DFT results

| Crystal | System | Functional | Remark | Log10 of the prefactor of the reaction from the adsorbed state in s⁻¹ (250 °C) | Log10 of the rate constant of the reaction from the adsorbed state in s⁻¹ (250 °C) |
|---|---|---|---|---|---|
| bare Cu(111) | reaction [C6H6N]* + AlCl3 → Cl* + [C6H6N]AlCl2 at a full inhibitor layer of aniline (bound by aniline → C6H6N* + ½ H2; 5.4 per nm²), 1.48 nm² cell, gas at 10 Pa | transition-state theory on r2SCAN+rVV10 | not checked against measurements; a lower path may exist; a surface atom is drawn up, over an unknown barrier; an inhibitor lifts off the surface, over an unknown barrier; from a constrained structure, not a true saddle; includes a rearrangement of the surface; with estimated vibrations | 13.1 | -14.8 |
| amorphous HfO2 with 6.7 OH per nm² | reaction O-H* + Hf(NMe2)4 → O-Hf(NMe2)3* + HNMe2 (Hf(NMe2)4 = tetrakis(dimethylamido)hafnium) at a full inhibitor layer of benzotriazole (bound by benzotriazole + OH* → C6H4N3* + H2O; 4.2 per nm²), 1.19 nm² cell, gas at 10 Pa | transition-state theory on r2SCAN+rVV10 | not checked against measurements; a higher saddle may lie on the way; a surface atom is drawn up, over an unknown barrier; an unconfirmed saddle; one patch of a glass that a learned potential made; with estimated vibrations | 9.9 | -22.6 |